Within r²SCAN, a substitutional Ga impurity at the Be site in K₂SrBe₂F₈ (R3̄m) (1 of 8 replaced) is found to have a ΔE_sub of 5.37 eV.
Within HSE, Sn substituting for Sb (next to 6 Zr) in HfZrBiSb (P-3m1) (1 in 8) is found to have a ΔE_sub of 0.60 eV.
A substitutional Ag impurity at the Cu site in Mo₆IrCu (Pm3̄) (1 of 4 replaced) was studied in GGA-PBEsol, where its ΔE_sub equals 0.89 eV.
Within PET-MAD-S 1.6 (machine-learned potential), Mg substituting for Ti in TiTa5Al2C4 (P3m1) (1 in 4) is found to have a ΔE_sub of 2.11 eV.
Within HSE, a substitutional Sn impurity at the Ga site (site 2 of 2) in Ga₂AlB₂As₅ (R3m) (1 of 6 replaced) is found to have a ΔE_sub of 2.09 eV.
Within HSE, a substitutional Cd impurity at the Au site (4-fold site) in La₂PdAu₃Ge₄ (C222) (1 of 9 replaced) (remark: doubtful: it includes the strain energy of another functional's geometry) is found to have a ΔE_sub of 0.49 eV.
Within rVV10, S substituting for As in As2Te3 (P-1) (1 in 18) is found to have a ΔE_sub of 0.62 eV.
A substitutional Hg impurity at the Al site (next to 8 Al, 3 Mo and 1 W) in WMo₂Al₈ (C2/m) (1 of 24 replaced) was studied in HSE, where its ΔE_sub equals 2.15 eV.
A substitutional Ag impurity at the Sn site (site 1 of 2) in MgPbSnS₃ (P3m1) (1 of 8 replaced) was studied in r²SCAN, where its ΔE_sub equals 0.29 eV.
Zr substituting for Ta in TaCoSi (F-43m) (1 in 8) was studied in TM, where its ΔE_sub equals 0.28 eV.
Within r²SCAN, a substitutional Sb impurity at the Hg site in Hg₂Zn₅Se₇ (Imm2) (1 of 4 replaced) is found to have a ΔE_sub of 1.91 eV.
Within SCAN, a substitutional Br impurity at the Te site (site 3 of 3) in GeBi₄STe₆ (P3̄m1) (1 of 18 replaced) (remark: doubtful: it includes the strain energy of another functional's geometry) is found to have a ΔE_sub of -0.24 eV.